Simulation summary

Within HSE06+BSE, scandium aluminate (ScAlO$_3$) (Pmn2$_1$) is found to have a binding energy of the lowest direct exciton of 1.244 eV, an energy of the lowest bright exciton of 3.836 eV and a refractive index at 589 nm with excitons of 1.702.

TlScF6 (R-3) (at 20 GPa) was studied in HSE06+BSE, where its binding energy of the lowest direct exciton equals 1.135 eV, its energy of the lowest bright exciton equals 5.534 eV and its refractive index at 589 nm with excitons equals 1.756.

When AlAsO4 (trigonal, P3121) is measured, the refractive index is 1.596 (at 589.6 nm). aluminium arsenate (AlAsO$_4$) (I$\bar{4}$) was studied in HSE06+BSE, where its binding energy of the lowest direct exciton equals 1.904 eV, its energy of the lowest bright exciton equals 5.492 eV and its refractive index at 589 nm with excitons equals 1.591.

BrC$_3$N (P2$_1$/m) (at a pressure of 3 GPa) was studied in HSE06+BSE, where its binding energy of the lowest direct exciton equals 1.543 eV and its refractive index at 589 nm with excitons equals 2.257.

AlCa$_3$Ga$_2$NbO$_{14}$Si$_2$ (C2) (ε_[100] = +1%, uniaxial) was studied in HSE06+BSE, where its binding energy of the lowest direct exciton equals 1.428 eV, its energy of the lowest bright exciton equals 4.071 eV and its refractive index at 589 nm with excitons equals 1.912.

Within HSE06+BSE, FH$_2$Li$_3$ (P$\bar{3}$m1) is found to have a binding energy of the lowest direct exciton of 0.672 eV, an energy of the lowest bright exciton of 4.787 eV and a refractive index at 589 nm with excitons of 1.984.

Au$_2$Ca$_5$O$_8$ (I4/mmm) was studied in HSE06+BSE, where its binding energy of the lowest direct exciton equals 0.879 eV.

Within HSE06+BSE, CaO$_8$SeZr$_2$ (Cmmm) (in the CaZr$_2$TeO$_8$ lattice) is found to have a binding energy of the lowest direct exciton of 0.781 eV.

xenotime-type lutetium arsenate (at a pressure of 6 GPa) was studied in HSE06+BSE (remark: doubtful), where its binding energy of the lowest direct exciton equals 0.689 eV and its refractive index at 589 nm with excitons equals 1.925.

Within HSE06+BSE, CaO$_6$Sb$_2$Sn (R3) is found to have a binding energy of the lowest direct exciton of 0.538 eV, an energy of the lowest bright exciton of 3.819 eV and a refractive index at 589 nm with excitons of 2.266.

Within HSE06+BSE, Cs$_2$I$_4$Mg (I4/mmm) is found to have a binding energy of the lowest direct exciton of 0.817 eV, an energy of the lowest bright exciton of 2.978 eV and a refractive index at 589 nm with excitons of 2.081.

Within G0W0+BSE, AuClCsI (Cm) is found to have a binding energy of the lowest direct exciton of 2.455 eV, an energy of the lowest bright exciton of 5.572 eV and a refractive index at 589 nm with excitons of 1.629.

Ba$_3$FGaO$_4$ (I4/mcm) was studied in HSE06+BSE, where its binding energy of the lowest direct exciton equals 0.584 eV and its refractive index at 589 nm with excitons equals 1.995.

Within HSE06+BSE, Be$_7$CdS$_5$Se$_3$ (P3m1) is found to have a binding energy of the lowest direct exciton of 0.430 eV and an energy of the lowest bright exciton of 2.455 eV.

As measured, unstrained ZrO2 (phase not stated) has a refractive index of 2.2 (mean index). rutile-type zirconium dioxide (P4$_2$/mnm) (+2% (001) biaxial strain) was studied in HSE06+BSE, where its binding energy of the lowest direct exciton equals 0.425 eV and its refractive index at 589 nm with excitons equals 2.269.

Within HSE06+BSE, Rb3ClBr2 (P-3m1) (on the lattice of Cs3ClBr2) is found to have a binding energy of the lowest direct exciton of 1.306 eV, an energy of the lowest bright exciton of 3.773 eV and a refractive index at 589 nm with excitons of 1.700.

As measured, YVO4 (I41/amd) has a refractive index of 1.98 (zircon type, at 589 nm, synthetic). zircon-type yttrium orthovanadate was studied in HSE06+BSE, where its binding energy of the lowest direct exciton equals 1.082 eV, its energy of the lowest bright exciton equals 3.925 eV and its refractive index at 589 nm with excitons equals 2.118.

Experiment gives unstrained BeO (P63mc) a refractive index of 1.73. Experiment gives unstrained BeO (wurtzite, P63mc) an exciton binding energy of 175 meV. wurtzite beryllia (P6$_3$mc) (under uniaxial strain of +3.6% in the [1$\bar{1}$00] direction, other dimensions fixed) was studied in HSE06+BSE, where its binding energy of the lowest direct exciton equals 0.637 eV, its energy of the lowest bright exciton equals 8.449 eV and its refractive index at 589 nm with excitons equals 1.796.

Sr3W2O9 (R-3m) (on the lattice of Ba3W2O9) was studied in HSE06+BSE, where its binding energy of the lowest direct exciton equals 0.831 eV, its energy of the lowest bright exciton equals 3.241 eV and its refractive index at 589 nm with excitons equals 2.190.

Within HSE06+BSE, B$_2$LuO$_6$Sc (R$\bar{3}$) (remark: doubtful) is found to have a binding energy of the lowest direct exciton of 0.986 eV, an energy of the lowest bright exciton of 5.603 eV and a refractive index at 589 nm with excitons of 1.915.

Measurements on Mg2TiO4 (cubic, Fd-3m) find a refractive index of 1.959 (at 589 nm). Within HSE06+BSE, inverse spinel Mg2TiO4 (Imma) is found to have a binding energy of the lowest direct exciton of 1.222 eV, an energy of the lowest bright exciton of 3.205 eV and a refractive index at 589 nm with excitons of 2.069.

Al2HF5 (C2) was studied in G0W0+BSE, where its binding energy of the lowest direct exciton equals 1.806 eV, its energy of the lowest bright exciton equals 9.211 eV and its refractive index at 589 nm with excitons equals 1.425.

As measured, unstrained BaTiO3 (perovskite, P4mm) has a refractive index of 2.4. Within HSE06+BSE, rhombohedral BTO (+0.8% (0001) biaxial strain) is found to have a binding energy of the lowest direct exciton of 0.559 eV, an energy of the lowest bright exciton of 3.932 eV and a refractive index at 589 nm with excitons of 2.379.

When unstrained SiO2 (quartz, P3121) is measured, the refractive index is 1.544 (optical frequencies). When unstrained SiO2 (α-quartz, P3121) is measured, the exciton binding energy is 0.6 eV (single crystal, approximate, absorption edge minus first exciton peak). silicon dioxide (SiO$_2$) (C2) (-0.8% (010) biaxial strain) was studied in G0W0+BSE, where its binding energy of the lowest direct exciton equals 1.334 eV and its refractive index at 589 nm with excitons equals 1.472.